First-principles data

NaBaCaAgBr₆ (R3) by DFT-PBEsol => effective mass of electrons 0.35 m₀
ZnInGaSe3Te (P1) by DFT (r2SCAN) => effective mass of electrons 0.16 m₀
CdMg₃ZnS₂Te₃ (Cm) by SOGGA => effective mass of electrons 0.16 m₀
CrCdAlF₆ (P312) by DFT-PBEsol (remark: doubtful: it relaxed to a cell whose proportions differ from the given one's by over 8%) => effective mass of electrons 1.54 m₀
Rb4GaBr5 (I4) by TASK => effective mass of electrons 0.82 m₀
CsRbMg₂Cl₆ (Fm-3m) by DFT (LDA) => effective mass of electrons 0.36 m₀
ScInN₂ (P4/nmm) by MS-PBEl => effective mass of electrons 0.35 m₀
TaNb5N10 (Cm) by hybrid DFT (HSE06) => effective mass of electrons 0.45 m₀
Mg₂SnSiN₄ (I-42m) by r2SCAN-L => effective mass of electrons 0.25 m₀
K₂ZrH₆ (P-62m) by WC => effective mass of electrons 1.51 m₀
BaCa₂I₄Br₂ (C2) by DFT (r2SCAN) (remark: doubtful) => effective mass of electrons 0.77 m₀
CsTl₂InCl₆ (R3) by optB88-vdW => effective mass of electrons 1.66 m₀
Al3GaP2AsSb (Pmm2) by DFT (r2SCAN) => effective mass of electrons 0.28 m₀
Sb₃GaS₄Te₂ (Cm) by DFT (LDA) => effective mass of electrons 0.37 m₀
LaHgAsO (P4/nmm) by DFT (r2SCAN) => effective mass of electrons 0.22 m₀
B₂Si₃GeP₂ (C2) by DFT-PBEsol (remark: doubtful) => effective mass of electrons 0.32 m₀
H₂ScBr₅ (P1) by rVV10 (remark: doubtful) => effective mass of electrons 1.93 m₀
CaHgF4 (P4/mmm) by DFT (r2SCAN) => effective mass of electrons 0.52 m₀
HfSi₃C₄ (R3m) by GFN1-xTB (tight binding) (remark: doubtful) => effective mass of electrons 5.77 m₀
Cs₂PbZn₂O₄ (C2/m) by DFT-PBEsol => effective mass of electrons 0.85 m₀
Sn₂HfGeP₄ (Cm) by DFT-PBEsol => effective mass of electrons 0.55 m₀
AuCuInGaTe₄ (I-4) by HISS+SOC => effective mass of electrons 0.07 m₀
GaAl6Sb7 (R3m) by DFT-PBEsol => effective mass of electrons 0.08 m₀
YTaO₄ (Cmc2₁) by HSEsol => effective mass of electrons 1.51 m₀